[GGA-PBEsol] ordered Cs0.5Rb1.5TlInTe2 [No. 6]: longitudinal sound speed in the polycrystalline material = 2.084 km/s, transverse acoustic velocity v_T in polycrystalline form = 1.067 km/s, Debye temperature derived from elastic moduli = 103.1 K
[GGA-PBEsol] YSc5N4 [No. 12]: longitudinal sound speed in the polycrystalline material = 7.296 km/s, transverse acoustic velocity v_T in polycrystalline form = 4.243 km/s, Debye temperature derived from elastic moduli = 574.2 K
[GGA-PBEsol] Al3P2As [No. 25]: longitudinal sound speed in the polycrystalline material = 7.020 km/s, transverse acoustic velocity v_T in polycrystalline form = 3.918 km/s, Debye temperature derived from elastic moduli = 469.1 K
[GGA-PBEsol] Sr2Ca4P3At3 [C2/m]: longitudinal sound speed in the polycrystalline material = 3.625 km/s, transverse acoustic velocity v_T in polycrystalline form = 2.101 km/s, Debye temperature derived from elastic moduli = 220.1 K
[GGA-PBEsol] Ag2MnZrSe4 [No. 42]: longitudinal sound speed in the polycrystalline material = 3.442 km/s, transverse acoustic velocity v_T in polycrystalline form = 1.117 km/s, Debye temperature derived from elastic moduli = 128.2 K
[r²SCAN] Nb6IrPt [No. 200]: longitudinal sound speed in the polycrystalline material = 5.607 km/s, transverse acoustic velocity v_T in polycrystalline form = 2.947 km/s, Debye temperature derived from elastic moduli = 380.6 K
[GGA-PBEsol] ScGaAu2O6 [No. 10]: longitudinal sound speed in the polycrystalline material = 5.404 km/s, transverse acoustic velocity v_T in polycrystalline form = 2.723 km/s, Debye temperature derived from elastic moduli = 395.9 K
[EAM (force field)] WPdNi4 [No. 216]: longitudinal sound speed in the polycrystalline material = 5.029 km/s, transverse acoustic velocity v_T in polycrystalline form = 2.527 km/s, Debye temperature derived from elastic moduli = 363.6 K